{"compound": "amorphous oxide with a metal composition of In:Ga:Zn = 3:1:1", "system": "Zn atom (bonded to 4 O at 1.93 to 2.01 Å), defect-free, quenched sample 7", "method": "LAK on r2SCAN geometries", "remark": "such values missed their lab check; a learned potential made the glass", "C_Q(⁶⁷Zn) [MHz]": 13.7}
{"compound": "OH-covered monoclinic HfO2(-111) (2.3 terminal OH nm⁻², 2.3 bridging OH nm⁻²)", "system": "band of the O-H stretch of hydrogen-bonded OH bonded to two Hf (one mode per cell) at the reacting site before the step O-H* + AlMe3 → O-AlMe2* + CH4, 1.3 nm² cell", "method": "GGA-PBEsol", "mean bond distance of the stretching bonds [Å]": 1.030}
{"compound": "a single Sn adatom at an A step (with a square microfacet) of Ni(111)", "method": "transition-state theory on r2SCAN+rVV10 with RPBE's prefactor", "remark": "this method missed its lab check on barriers; the prefactor is assumed, and may be tenfold off", "step-down rate per path via exchange with a step-edge atom at 25 °C [s⁻¹]": 350, "step-down rate per path via exchange with a step-edge atom at 100 °C [s⁻¹]": 29000, "step-down rate per path via exchange with a step-edge atom at 250 °C [s⁻¹]": 4.3e+06, "step-down rate per path via exchange with a step-edge atom at 400 °C [s⁻¹]": 7e+07}
{"compound": "reaction Hf(CpH)(NH2)CpCl* → Hf(CpH)(NH2)(Cp)* + Cl* on Hf/N-terminated HfN(100)", "method": "rev-vdW-DF2", "TS Hf···Cl distance (bond cleavage) [Å]": 3.47, "abs(ν_imag) at the TS, rigid slab [cm-1]": 39, "q_ads(TS), net Bader charge [e]": -1.07, "zero-point energy contribution to the forward activation barrier [eV]": -0.04}
{"compound": "Ru(0001), with a quarter layer of O in hcp hollows (2×2)", "system": "C atom (in C8H20N2Si; bonded to 2 H, N and C; C-N 1.50 Å, C-C 1.52 Å; one of 2 alike) of reacted SiH2(NEt2)2 (split into C8H20N2Si (on O and Ru) and 2 × H (on Ru)), coverage 0.57 per nm²", "method": "r2SCAN+rVV10", "remark": "other products may be lower", "shortest C-H bond distance [Å]": 1.09, "C-H bond length (max) [Å]": 1.10, "height above the topmost non-hydrogen atom of the adsorbate-free surface [Å]": 2.0}
{"compound": "ZrC", "space_group": "Fm-3m", "system": "Rh migration by the vacancy mechanism, on C's site, paired with a vacancy of C", "method": "optB86b-vdW on r2SCAN geometries", "remark": "the same calculation in r2SCAN missed its lab check", "extrinsic diffusion activation energy (fixed vacancy concentration) [eV]": 2.39}
{"compound": "metal-insulator-metal stack (amorphous Al2O3, W(110) electrodes, O excess of 6.2 atoms/nm²)", "system": "W atom (bonded to 2 O at 2.10 to 2.17 Å and 7 W at 2.64 to 3.19 Å; bonded to the added O; in the electrode's outer plane) at interstitial O (1.4 Å outside the electrode's outer plane) in a stack", "method": "r2SCAN ΔSCF", "remark": "atoms' shifts narrowly missed their lab check; one small model of the interface; the stack has a lower, rebuilt form", "W 4f7/2 BE (vs. EF, calibrated to one measured line) [eV]": 31.28, "W 4f XPS chemical shift from the mean line of the electrode interior in the defect-free stack [eV]": 0.16}
{"compound": "diamond cubic Si", "space_group": "Fd-3m, #227", "system": "As_{Si}-S_{Si} associate, in its lowest form at each charge", "method": "r²SCAN", "algebraically smallest eigenvalue of Pij, the elastic dipole tensor, in the 0 charge state (positive if the crystal expands) [eV]": -2.5, "median of the three elastic dipole tensor eigenvalues for the defect with charge 0 (positive when the crystal tends to expand) [eV]": -2.5, "largest eigenvalue of the defect force-dipole tensor at charge 0 (positive when the defect expands the lattice) [eV]": 9.2}
{"compound": "amorphous In-Zn oxide (In:Zn = 5:1)", "system": "In atom (bonded to 5 O; to 6 O without the defect; 3.33 Å from the defect) at interstitial H (charge -1; as a hydroxyl; nearest metals In at 2.5 Å, In at 2.5 Å, In at 2.6 Å, In at 2.9 Å and In at 2.9 Å)", "method": "HSE06 on r2SCAN geometries", "remark": "such values missed their lab check, which had only other elements; a learned potential made the glass; the structure isn't a minimum in HSE06; it may ionize in a larger cell; metals trap two of the electrons, and in HSE06 such forms are almost never as stable as charge +1; includes a lasting rearrangement of the glass", "QCC C_Q for In-115 [MHz]": 189}
{"compound": "hafnium zirconium oxide HfZrO4", "space_group": "Pc, #7", "system": "La_{Hf}-Ti_{Hf} associate, polar orthorhombic phase, Hf and Zr in alternate (001) planes, charge 0, spin 1/2, about C1 symmetry, nucleus: O with 1 Hf at 2.13 Å, 1 Ti at 2.16 Å, 1 O at 2.23 Å and 1 Zr at 2.26 Å, with the most spin", "method": "r2SCAN on HSE06 geometries", "remark": "a lower, rearranged state exists", "¹⁷O quadrupole coupling constant [MHz]": -8.48, "integrated spin magnetization in the atom's Voronoi volume [electrons]": 0.574}
{"compound": "first transition state in the aqueous cleavage of the Si-C bond of SiH-CH2 at a corner of the cage Si4(CH2)6, whose other corners bear H (a cluster model of SiC) by acid hydrolysis with H3O⁺", "system": "3 further explicit waters, etchant at 1 mol/L, dissociative path; at this point: 3 H transfers", "method": "ωB97M-V/SMD//B3LYP-D4", "Si(central)–C(leaving) Wiberg index": 0.59, "IAO net charge q(Si) of the central atom [e]": 1.26, "charge of the departing C atom in the intrinsic atomic orbital basis [e]": -1.08}
{"compound": "amorphous oxide with a metal composition of In:Ga:Zn = 4:1:1", "system": "O atom (bonded to 1 In, 1 Ga and 1 Zn at 1.83 to 2.09 Å), defect-free, quenched sample 7", "method": "r2SCAN with semicore states", "remark": "such values missed their lab check; a learned potential made the glass", "nuclear quadrupole coupling constant C_Q of ¹⁷O [MHz]": 4.61}
{"compound": "gaseous FeCp(SiH3)(CO)", "system": "name: carbonyl(cyclopentadienyl)(silyl)iron", "method": "G0W0@ωB97X-D3(BJ)//ωB97X-D3(BJ)", "remark": "not checked against measurements", "electron binding energy of occupied level 1, numbered downward from the highest with degenerate levels taken together [eV]": 8.1, "electron binding energy of occupied level 2, numbered downward from the highest with degenerate levels taken together [eV]": 8.1, "electron binding energy of occupied level 3, numbered downward from the highest with degenerate levels taken together [eV]": 8.2, "electron binding energy of occupied level 4, numbered downward from the highest with degenerate levels taken together [eV]": 8.6, "electron binding energy of occupied level 5, numbered downward from the highest with degenerate levels taken together [eV]": 8.8, "electron binding energy of occupied level 6, numbered downward from the highest with degenerate levels taken together [eV]": 9.5}
{"compound": "As-for-Se substitution in suspended single-layer penta-PdSe2", "method": "dielectric-dependent range-separated hybrid r2SCAN", "remark": "such values missed their lab check", "transition level ε(+/0) measured from the VBM [eV]": 0.37, "transition level ε(+/0) measured down from the CBM [eV]": 2.43, "vacuum-aligned ε(+1/0) [eV]": -5.93, "transition level ε(0/-) measured from the VBM [eV]": 1.68, "transition level ε(0/-) measured down from the CBM [eV]": 1.12, "vacuum-aligned ε(0/-1) [eV]": -4.62}
{"compound": "wurtzite AlN", "space_group": "P63mc", "system": "Li on Al's site next to S on N's site, charge 0, spin 1/2, about Cs symmetry, nucleus: N with 3 Al at 1.89 to 1.90 Å and 1 Li at 2.21 Å, with the most spin", "method": "r2SCAN on HSE06 geometries", "remark": "in a test radical the isotropic part was over 25% off the all-electron value", "isotropic ¹⁴N hfcc [MHz]": 41.6, "nitrogen-14 anisotropic hyperfine parameter (A∥ − a)/2 [MHz]": 33.5}
{"compound": "Nb", "space_group": "Im-3m, #229", "system": "La solute", "method": "optB86b-vdW on r2SCAN geometries", "remark": "the same calculation in r2SCAN missed its lab check on differences between solutes", "equilibrium activation energy for diffusion by the vacancy mechanism, relative to its most stable site [eV]": 2.95}
{"compound": "β-Si3N4", "system": "Al_{Si}-Mg_{Si} associate, charge 0, spin 1/2, about C1 symmetry, nucleus: Mg with 4 N at 1.91 to 2.05 Å, part of the defect, 2.05 Å from the atom with the most spin", "method": "HSE", "remark": "the isotropic part lacks core polarization", "²⁵Mg HFC principal component Aii (smallest in magnitude) [MHz]": 2.33, "intermediate-magnitude principal value of the ²⁵Mg hyperfine tensor [MHz]": 2.97, "²⁵Mg principal hyperfine coupling constant of largest magnitude [MHz]": 3.07}
{"compound": "subsurface interstitial N under the Al-terminated Al3Ti(110) surface", "system": "the most weakly bound atom of an adsorbed layer of 5.7 N atoms/nm² (4 per cell), with the others left on the surface, most stable site 2.15 to 5 Å deep", "method": "RPBE on rescaled rev-vdW-DF2 geometries", "remark": "the same calculation in rev-vdW-DF2 missed its lab check on pure metals", "energy difference ΔE with respect to N at the surface adsorption site [eV]": 0.43}
{"compound": "hexafluorobutadiene adsorbed on Ge(100)-(2×1), with one OH and one H on each dimer, and every OH on the same side of the row", "system": "coverage 0.78 per nm², reacted: C4HOF6 (with OH from the surface, on Ge)", "method": "RPBE-D3//r2SCAN+rVV10", "remark": "not checked against measurements; other products may be lower", "reactive adsorption energy from the gas (negative if exothermic) [eV]": -1.00}
{"compound": "wurtzite ZnO", "system": "Cu_{Zn}-Mg_{Zn} associate, charge 0, spin 1/2, about C1 symmetry, nucleus: O with 4 Zn at 1.97 to 1.98 Å, 4.94 Å from the atom with the most spin", "method": "PBEsol on HSE06 geometries", "isotropic hyperfine parameter a for ¹⁷O [MHz]": -1.61, "anisotropic ¹⁷O hyperfine coupling constant b (A∥ = a + 2b) [MHz]": -1.81, "¹⁷O quadrupole coupling constant [MHz]": -0.40, "integrated spin magnetization in the atom's Voronoi volume [electrons]": 0.010}
{"compound": "one Cr atom on free-standing pristine monolayer 1H-WSe2, at 4% biaxial tension", "method": "r2SCAN+rVV10", "remark": "this method missed its lab check; the top is a crossing of two electronic states", "penetration transition-state energy vs. free atom [eV]": -0.15, "transition-state energy for passing through the sheet, relative to bulk Cr [eV]": 3.60}
{"compound": "the gas-phase dissociation SeCl(NEt2) → SeCl + NEt2", "method": "CCSD(T)//ωB97X-D3(BJ)", "remark": "not checked against measurements", "bond dissociation energy at 0 K [eV]": 2.39}
{"compound": "theta-Al2O3", "system": "Ga_{Al}-Vac_{Al} associate, charge -2, spin 1/2, on the Al site with 4 O at a mean 1.77 Å and the Al site with 4 O at a mean 1.77 Å, about C1 symmetry, nucleus: Al with 6 O at 1.81 to 2.09 Å, part of the defect, 6.33 Å from the atom with the most spin", "method": "DD-PBE0 on HSE06 geometries", "e²qQ/h of ²⁷Al [MHz]": -11.5, "integrated spin magnetization in the atom's Voronoi volume [electrons]": 0.000}
{"compound": "bixbyite In2O3", "system": "Ge_{In}-Zn_{In} associate, charge +1, spin 1/2, on the In site with 6 O at a mean 2.18 Å and the In site with 6 O at a mean 2.19 Å, about C1 symmetry, nucleus: In with 6 O at 2.14 to 2.26 Å, 4.71 Å from the atom with the most spin", "method": "PBEsol on HSE06 geometries", "remark": "a lower, rearranged state exists; the isotropic part lacks core polarization", "isotropic part of the ¹¹⁵In hyperfine interaction [MHz]": -82.4, "¹¹⁵In anisotropic HF coupling A_aniso (A∥ = A_iso + 2A_aniso) [MHz]": 3.05}